{"compound": "Si: silicon with 1 B, 1 O and 1 H added, and 2 Si removed, structure 9da378", "method": "PBEsol", "energy change from the start [eV]": 0.53}
{"compound": "HfO2: polar orthorhombic HfO2 with 1 N, 1 Ti and 1 H added, and 1 Hf and 2 O removed, in charge state +2, structure 41046b", "method": "PBEsol", "energy change from the start [eV]": -0.33}